Computed values

Q: What does r²SCAN give for trigonal Ta$_{6}$CN$_{2}$ (P-31m)?
A: The nearest neighbours (Ta–C) is 2.16 Å and the nearest neighbours (Ta–N) is 2.16 Å.

Task: estimate the r²SCAN result for monoclinic Cu$_{6}$Ca$_{5}$O$_{12}$ (P2/c).
Answer: nearest neighbours (Cu–O) 1.82 Å and nearest neighbours (Ca–O) 2.30 Å

Q: What does r²SCAN give for Sr2Cu3O5 (Immm)?
A: The nearest neighbours (Cu–O) is 1.93 Å and the nearest neighbours (Sr–O) is 2.59 Å.

Task: estimate the r²SCAN result for monoclinic double perovskite strontium yttrium niobate.
Answer: nearest neighbours (Nb–O) 2.00 Å, nearest neighbours (Y–O) 2.24 Å and nearest neighbours (Sr–O) 2.51 Å